According to r2SCAN+rVV10, C$_{14}$H$_{6}$BiClN$_{2}$O$_{4}$ (space group P$\bar{1}$, No. 2) has an absolute value of the nuclear quadrupole coupling constant of chlorine of 31.3 MHz and a highest Cl NQR frequency of 15.6 MHz. According to r²SCAN, Sr$_{2}$MnRh$_{3}$As$_{4}$ (space group P$\bar{4}$m2, No. 115) has an absolute value of the nuclear quadrupole coupling constant of manganese of 13.3 MHz and a highest Mn NQR frequency of 3.83 MHz. At the r²SCAN level, BaCuIn2Ge (space group I4mm) shows an absolute value of the nuclear quadrupole coupling constant of copper of 9.04 MHz, a highest Cu NQR frequency of 4.52 MHz, an indium electric field gradient (V$_{zz}$) of 9.64 ×10²¹ V/m², an EFG asymmetry (In) of 0.62, an absolute value of the nuclear quadrupole coupling constant of indium of 180 MHz and a highest In NQR frequency of 29.0 MHz. At the r2SCAN+rVV10 level, CaLa$_{2}$CBi (space group P4/mmm, No. 123) shows an absolute value of the nuclear quadrupole coupling constant of lanthanum of 196 MHz, a highest La NQR frequency of 42.0 MHz, a carbon electric field gradient (V$_{zz}$) of 1.23 ×10²¹ V/m², an EFG asymmetry (C) of 0.00, a bismuth electric field gradient (V$_{zz}$) of -10.5 ×10²¹ V/m² and an EFG asymmetry (Bi) of 0.00. At the r²SCAN level, Mg6ZnGa2 (space group C2/m) shows an absolute value of the nuclear quadrupole coupling constant of gallium of 2.74 MHz and a highest Ga NQR frequency of 1.42 MHz. At the r²SCAN level, wolframite indium tantalate shows an absolute value of the nuclear quadrupole coupling constant of tantalum of 851 MHz and a highest Ta NQR frequency of 173 MHz. According to r²SCAN, Mg4ZrTa3N8 (space group R-3m) has an absolute value of the nuclear quadrupole coupling constant of tantalum of 430 MHz and a highest Ta NQR frequency of 85.9 MHz. At the r²SCAN level, Sr$_{2}$MgIn$_{3}$Ga$_{4}$ (space group P$\bar{4}$m2, No. 115) shows an absolute value of the nuclear quadrupole coupling constant of magnesium of 5.35 MHz and a highest Mg NQR frequency of 1.60 MHz. According to r2SCAN+rVV10, KGdZnSe$_{3}$ (space group Cmcm, No. 63) has an absolute value of the nuclear quadrupole coupling constant of gadolinium of 234 MHz, a highest Gd NQR frequency of 118 MHz, a zinc electric field gradient (V$_{zz}$) of -3.81 ×10²¹ V/m², an EFG asymmetry (Zn) of 0.32, an absolute value of the nuclear quadrupole coupling constant of zinc of 11.3 MHz and a highest Zn NQR frequency of 3.31 MHz. According to r²SCAN, LaScAu$_{4}$ (space group P4/mmm, No. 123) has an absolute value of the nuclear quadrupole coupling constant of scandium of 4.42 MHz and a highest Sc NQR frequency of 0.948 MHz. According to r²SCAN, Zr6RuZn (space group I4/mmm) has an absolute value of the nuclear quadrupole coupling constant of zinc of 8.60 MHz and a highest Zn NQR frequency of 2.58 MHz. According to r²SCAN, BaScZn$_{4}$ (space group P6/mmm, No. 191) has an absolute value of the nuclear quadrupole coupling constant of scandium of 6.38 MHz, a highest Sc NQR frequency of 1.37 MHz, a zinc electric field gradient (V$_{zz}$) of 5.65 ×10²¹ V/m², an EFG asymmetry (Zn) of 0.00, an absolute value of the nuclear quadrupole coupling constant of zinc of 16.7 MHz and a highest Zn NQR frequency of 5.00 MHz.